With SCAN, we obtain for LaCoGe2Si (space group I4mm) (remark: doubtful: it includes the strain energy of another functional's geometry) a ΔH$_f$ of -0.63 eV/atom.